DFT results

Q: What does r2SCAN+D4 give for the 3R-MoS2 (11-20) surface?
A: The surface formation energy is 2.09 J m⁻².

Q: What does r2SCAN+rVV10 give for the ZnIn2Ga2As4Te (5 1 0) surface (Cm, #8)?
A: The surface formation energy is 0.68 J m⁻².

Q: What does r²SCAN give for the KSr3Ta4O12 (10-10) surface (P-6m2, #187)?
A: The surface formation energy is 0.96 J m⁻².

Task: estimate the r2SCAN+rVV10 result for the Rb6PdGe4Cl24 (0 1 0) surface (Cm, #8).
Answer: surface formation energy 0.20 J m⁻²

Task: estimate the r2SCAN+rVV10 result for the Cd3O2Se (0 0 1) surface (Cmcm, #63) (remark: perhaps lowered by a distortion).
Answer: surface formation energy 0.57 J m⁻²

Q: What does r²SCAN give for the (0001) surface of Tl3InSb2Te2Se4 (P3m1)?
A: The surface formation energy is 0.20 J m⁻².

Q: What does r²SCAN give for the Co2Be6B (10-11) surface (P-62m, #189) (remark: perhaps lowered by a distortion)?
A: The surface formation energy is 1.95 J m⁻².

Q: What does r2SCAN+rVV10 give for the Ba4PdAs2 (1 3 0) surface (Cc, #9) (remark: may be polar)?
A: The surface formation energy is 0.66 J m⁻².